According to PBEsol on HSE06 geometries, the Pt_Si defect in 4H-carborundum (4H polytype, charge -2, spin 1, on the hexagonal site of Si, about C3v symmetry, nucleus: Pt with 4 C at 2.09 to 2.13 Å, part of the defect and with the most spin) (remark: transition-metal guests' couplings missed their lab check; the ground state is unsure; a mean over unlike nuclei or directions; the orbital term is left out, and may be large) has a ¹⁹⁵Pt dipolar hyperfine constant A_dip (A∥ = A_iso + 2A_dip) of -138 MHz.